DFT results

- tetragonal NaGaSe₂ (space group I4̄2d, #122): DFT (PBEsol) elastic stiffness c44 16.10 GPa
- tetragonal PbTiO₂Se (space group P4/mmm, #123): SevenNet-0 (machine-learned potential) elastic stiffness c44 25.20 GPa, ν_H 0.309, isotropic aggregate V_P 5.008 km s⁻¹, speed of sound (shear waves, polycrystal) 2.635 km s⁻¹, Debye temperature from elastic constants 345.4 K
- cubic ZrPtGe (space group F4̄3m, #216): SCAN elastic stiffness c44 89.21 GPa
- rhombohedral Pt₃CoAl₄ (space group R3, #146): PET-OMat-S (machine-learned potential) elastic stiffness c44 73.43 GPa, ν_H 0.312, isotropic aggregate V_P 5.005 km s⁻¹, speed of sound (shear waves, polycrystal) 2.614 km s⁻¹, Debye temperature from elastic constants 359.4 K